Calculated properties

Formula	Space group	Case	Method	Remark	Result
hydroxylated monoclinic ZrO2(-111), with 4.5 bridging OH per nm²	-	reaction O-H* + Ru(EtCp)2 → O-Ru(EtCp)* + EtCpH (Ru(EtCp)2 = bis(ethylcyclopentadienyl)ruthenium) at a full inhibitor layer of aniline (bound by aniline + OH* → C6H6N* + H2O; 2.3 per nm²), less one molecule per cell,, 1.33 nm² cell	HSE06-D3(BJ)//r²SCAN+rVV10	not checked against measurements; an unconfirmed saddle	transition-state level, with the zero of energy at the separated reactants 1.11 eV; activation barrier from the adsorbed state 2.56 eV; ΔE<sub>TS</sub> = E<sub>TS</sub>(with inhibitor) − E<sub>TS</sub>(without inhibitor), best site on each surface 0.33 eV
vapor-phase BH<sub>2</sub>(CO) splitting into neutral BH<sub>2</sub> and CO fragments	-	-	ωB97M-V//ωB97X-D3(BJ)	not checked against measurements	dissociation energy at 0 K 2.28 eV
zinc-blende ZnSe	F-43m	interstitial Na, in the growth that favours it most, with chemical potentials relative to the elements of -1.11 eV for Na	r²SCAN with HSE06 band edges + a hydrogenic model with r²SCAN's band mass	a lower state may be missing; not checked against measurements	formation energy at the VBM for charge state 0 2.09 eV
a-InGaZnO (In:Ga:Zn = 2:1:1)	-	Ga atom (bonded to 4 O; 3.53 Å from the defect) at interstitial H (charge +1; as a hydroxyl; nearest metals Zn at 2.2 Å, Ga at 2.4 Å, Zn at 2.4 Å, In at 2.6 Å and In at 2.8 Å)	DFT-r2SCAN	not checked against measurements; a learned potential made the glass; without the cell's charged background, about 0.2 eV higher per unit of positive charge; with the core hole its sign may differ	initial-state Ga 1s core-level binding energy shift relative to the Ga average in the defect-free film 0.25 eV; initial-state Ga 1s core-level shift (CLS) from the same atom's binding energy in the pristine structure 0.02 eV
atomic I adsorbed on Si-terminated tetragonal MoSi2(112) precovered with 16.9 Si per nm²	-	1.24 nm² cell	rev-vdW-DF2	this method missed its lab check on clean surfaces; the surface itself rearranges; the layer rearranges into a lower form than its reference; the layer has a lower arrangement that the search missed	E<sub>ad</sub> (negative = bound) -2.78 eV; change in E<sub>ads</sub> with respect to the pristine surface (positive = less strongly bound) -0.06 eV
the second transition state in the aqueous cleavage of the Si-O bond of SiF3-OSi(OH)F2 (a cluster model of SiO2) by OH⁻	-	3 further explicit waters, etchant at 1 mol/L, associative path; at this point: 3 H transfers	ωB97M-V/SMD//B3LYP-D4	-	Wiberg bond order between the central Si and the leaving O 0.67; central Si atomic charge (IAO) 2.02 e; intrinsic atomic orbital (IAO) charge of the departing oxygen -1.04 e
pair of neutral He and Pb atoms in vacuum	-	lowest electronic state found, interaction energy divided by the bare nuclear Coulomb repulsion	scalar-relativistic r²SCAN	not checked against measurements; lacks spin-orbit coupling, which matters here	φ(r = 0.6 Å) 0.0430; φ(r = 0.7 Å) 0.0309; φ(r = 0.8 Å) 0.0225; φ(r = 0.9 Å) 0.0164; φ(r = 1 Å) 0.0119; φ(r = 1.1 Å) 0.00855
porous low-k organosilicate glass (SiCOH) with two methyl groups per three Si atoms (simulated as Si<sub>27</sub>C<sub>18</sub>O<sub>45</sub>H<sub>54</sub>)	-	one Kr atom	r²SCAN+rVV10	not checked against measurements; the glass is a bond-switching model; in some cells what the saddle joins is unconfirmed, or a lower path may be missing, or the top is approximate, as no saddle converged	median activation energy of permeability for 5 model cells (peak of the lowest-barrier path across the glass, gas-phase reference) -0.11 eV; gas permeation activation barrier with zero-point vibrational energy (free gas to the highest point on the easiest path through the amorphous matrix, median for 5 cells) -0.11 eV; median percolation barrier for diffusion through 5 glass cells, each measured from its deepest site 0.11 eV; E<sub>diff</sub> incl. ZPE (top of easiest path through the glass vs. lowest site, median of 5 cells) 0.11 eV
near-interface oxygen vacancy in a-HfO<sub>2</sub>/a-In<sub>2</sub>O<sub>3</sub>	-	distance from interface 1 into the amorphous In<sub>2</sub>O<sub>3</sub>: 6.5 Å	HISS	one site in one model; one charge is only metastable; the glass itself may hold the carrier; the same calculation in HSE06 missed its lab check	thermodynamic charge-state transition energy (+1/0) measured from the valence band top of amorphous In<sub>2</sub>O<sub>3</sub> 3.11 eV
clean Ru(0001) surface	-	reaction H2 → H* + H*, surface cell area 1.01 nm²	RPBE//r²SCAN+rVV10	r2SCAN+rVV10 missed its lab check on barriers; the adsorbed molecule has a nearly broken bond	activation barrier from the adsorbed state 0.03 eV
cubic Sc<sub>2</sub>O<sub>3</sub>	#206	B<sub>i</sub> center, under the most favourable growth conditions for the dopant, Δμ_B = -0.09 eV relative to the elemental phase	r²SCAN with HSE06 band edges	a lower state may be missing; not checked against measurements	formation energy at the VBM for charge state +3 -8.41 eV; formation energy at the VBM for charge state +2 -4.05 eV; formation energy at the VBM for charge state +1 -0.33 eV; formation energy at the VBM for charge state 0 4.06 eV; formation energy at the VBM for charge state -1 8.67 eV; formation energy with the Fermi level at midgap 0.13 eV
second transition state in the aqueous cleavage of the Si-O bond of Si(CH3)2F-OSiH3 (a cluster model of a low-k organosilicate) by HF	-	3 further explicit waters, etchant at 1 mol/L, associative path; at this point: Si-O breaks and H transfer	B3LYP-D4/C-PCM	-	Si–O distance to the leaving group 1.962 Å; imaginary frequency magnitude 305 cm⁻¹
CH<sub>3</sub>CH(CH<sub>3</sub>)NCHCH<sub>3</sub> adsorbed on the Al-terminated θ-CuAl<sub>2</sub>(001) surface	-	-	rev-vdW-DF2	this method missed its lab check on binding energies	adsorption free energy in the harmonic approximation at 200 °C and 10 Pa -0.69 eV; adsorption free energy in the harmonic approximation at 300 °C and 10 Pa -0.39 eV; adsorption free energy in the harmonic approximation at 400 °C and 10 Pa -0.09 eV
amorphous In-Zn oxide (In:Zn = 1:2)	-	O atom (bonded to 1 In and 3 Zn; to 2 In and 2 Zn without the defect; 1.89 Å from the defect) at an O vacancy holding one H (charge -1; as H on metal; the missing O was bonded to 2 In and 2 Zn; nearest metals Zn at 1.9 Å, Zn at 2.0 Å, In at 2.2 Å, In at 2.4 Å and Zn at 3.3 Å)	DFT-r2SCAN	such values missed their lab check; a learned potential made the glass; it may ionize in a larger cell; metals trap two of the electrons, and in HSE06 such forms are almost never as stable as charge +1; the sign means little, as η is near 1	C_Q(¹⁷O) 3.38 MHz; EFG tensor asymmetry 0.91
Ga DB (As_2O back-bonded) near Al<sub>2</sub>O<sub>3</sub>/In<sub>0.5</sub>Ga<sub>0.5</sub>As(001) with cation termination	-	0.5 Å into the In0.5Ga0.5As from interface 1, the upper cation-terminated (001) face of In0.5Ga0.5As against Al2O3, total charge +1, reaction: Ga-H → bare Ga + H in a nearby bond	DFT-r2SCAN	one path at one site in one model; the bonds that change differ from those named; a higher saddle may be missing; not checked against measurements	energy of the transition state relative to the neutral passivated site alone and a hole at the valence edge of In0.5Ga0.5As 1.68 eV
initially bare GaAs(110) surface at HF coverage of 4.4 nm⁻²	-	removal of one surface atom as GaF(g), 1.35 nm² supercell	RPBE//r²SCAN+rVV10	not checked against measurements; an upper bound	energy of removal at the most favourable site found, using surface ligands where any are needed 2.47 eV